Simulation summary

TaReS4 [P-6m2] | LDA | N(E) within ~0.2 eV of EF: 0.718 states/eV per atom